1. CaLaIr<sub>4</sub>AsP<sub>3</sub> (Imm2): r2SCAN (remark: doubtful: the cell and its end members may not have kept one structure) CaLaIr<sub>4</sub>P<sub>4</sub>–CaLaIr<sub>4</sub>As<sub>4</sub> mixing energy (P4/mmm endmembers as reference) -17.61 meV atom⁻¹
2. Ca2La2Ir8As5P3 (Imm2): r2SCAN (remark: doubtful: the cell and its end members may not have kept one structure) CaLaIr<sub>4</sub>P<sub>4</sub>–CaLaIr<sub>4</sub>As<sub>4</sub> mixing energy (P4/mmm endmembers as reference) -12.16 meV atom⁻¹
3. Ca<sub>2</sub>La<sub>2</sub>Ir<sub>8</sub>As<sub>7</sub>P (I4mm): r2SCAN (remark: doubtful: the cell and its end members may not have kept one structure) CaLaIr<sub>4</sub>P<sub>4</sub>–CaLaIr<sub>4</sub>As<sub>4</sub> mixing energy (P4/mmm endmembers as reference) -4.386 meV atom⁻¹